| Formula | Symmetry | Case | Theory | Remark | Result |
|---|---|---|---|---|---|
| H interstitial in amorphous In-Ga-Zn-O (In:Ga:Zn = 5:1:6) | - | mean over sites, Fermi level at the conduction band minimum, against ½H2 | HSE06 (relaxed in HSE06) | a learned potential made the glass; not checked against measurements | energy required to form the defect in charge state +1 -0.89 eV; ΔEf for q = -1, considering only hydridic H for q = -1 1.17 eV |
| H-covered Si(001)-(2×1) whose reaction site has one C atom directly underneath | - | reaction GeH4(g) + H* → GeH3* + H2(g) (exchange with a surface group; the molecule's Ge atom gives one of its own H atoms to the leaving group, and takes the surface's) at a surface Si atom, 2.36 nm² cell | ωB97M-V//r2SCAN+rVV10 with a CCSD(T) cluster correction | not checked against measurements | precursor-state adsorption energy before reaction (negative = bound) -0.27 eV; E(separated products) − E(separated reactants) -0.26 eV; ΔE_rxn from the separated reactants to the adsorbed products, prior to desorption -0.32 eV; desorption energy of the gaseous product 0.06 eV |
| cubic cobalt (Co) | Fm-3m, #225 | O–O interstitial–interstitial complex, 108-site supercell | r²SCAN | not checked against measurements; r2SCAN overstates cobalt's moment; only an order of magnitude, with no vibrational entropy | base-10 logarithm of the mass-action constant for pair formation at 100 °C (dilute solution, concentrations per host atom) 6.8; base-10 logarithm of the mass-action constant for pair formation at 400 °C (dilute solution, concentrations per host atom) 4.1 |
| diamond-cubic Ge | Fd-3m | interstitial Al, charge +1, no free-carrier scattering, 1e20 defects/cm³ | r2SCAN + T-matrix and Boltzmann transport | this method missed its lab check on dopants that give free carriers | mean phonon-defect scattering rate at 0.5 THz (force-constant perturbation only) 0.024 ns⁻¹; mean phonon-defect scattering rate at 1 THz (force-constant perturbation only) 0.36 ns⁻¹; mean phonon-defect scattering rate at 1.5 THz (force-constant perturbation only) 3.2 ns⁻¹; mean phonon-defect scattering rate at 2 THz (force-constant perturbation only) 50 ns⁻¹; mean phonon-defect scattering rate at 3 THz (force-constant perturbation only) 38 ns⁻¹; mean phonon-defect scattering rate at 4 THz (force-constant perturbation only) 84 ns⁻¹ |
| solid In(C13H20N2O2)Cl (C13H20N2O2 has SMILES CC([O-])=CC(C)=NCCCN=C(C)C=C(C)[O-]) | - | molecular crystal, space group P-1, 4 formula units per primitive cell | rev-vdW-DF2 | - | mean bond length ⟨d(In–Cl)⟩ 2.427 angstrom; mean bond length ⟨d(In–O)⟩ 2.142 angstrom; mean bond length ⟨d(In–N)⟩ 2.192 angstrom; intermolecular d_min(Cl···H) 2.47 angstrom; intermolecular d_min(C···H) 2.66 angstrom; intermolecular d_min(O···H) 2.41 angstrom |
| cubic rhodium (Rh) | Fm-3m, #225 | vacancy-In pair (V_Rh–In_Rh), in the lowest form on its migration path | RPBE | the same calculation in PBEsol missed its lab check | relaxation volume 1.1 Å³ |
| beta-silicon nitride | P6_3/m, #176 | H-Si pair (H_i–Si_N), in its lowest form at each charge | HSE | the pair may not be bound; not checked against measurements | ΔV_rel (q = -2, EF = EV) 12.1 Å³; relaxation volume in charge state -2 with the Fermi level at the conduction band minimum 7.7 Å³; biaxial strain coefficient of the formation energy ((001) plane, tensile strain positive) in charge state -2, Fermi energy at the valence-band maximum -184 meV/%; rate of change of the formation energy with uniaxial-stress tensile strain along [100], q = -2, Fermi energy at the valence band edge, lowest value over orientations -219 meV/%; max ∂E_form/∂ε for [100] uniaxial stress, tension positive, maximum taken over orientations, charge state q = -2, εF = VBM 151 meV/% |
| Sc/F co-doped ZrO2 (antipolar o-phase, Pbca, 6.25% Sc on cation sites, 3.12% F on anion sites) | - | stress-free, one quasi-random Zr30Sc2O62F2 cell | LDA | not checked against measurements | energy above the polar orthorhombic phase (Pca2_1) -12.1 meV per formula unit |